First-principles data

zinc-blende GaP, platinum on the gallium site, charge -2, spin 1/2, about Cs symmetry, nucleus: Pt with 4 P at 2.32 to 2.33 Å, part of the defect and with the most spin
functional: HSE06
remark: transition-metal guests' couplings missed their lab check; the orbital term is left out, and may be large
¹⁹⁵Pt dipolar hyperfine constant A<sub>dip</sub> (A<sub>∥</sub> = A<sub>iso</sub> + 2A_dip): 270 MHz